Simulation summary

compound, space group, method, E_form [eV per atom]
tetragonal SmSb2O4Br, P4/mmm, r²SCAN, -2.02
hexagonal WTiC2, P-6, r²SCAN+SOC, -0.04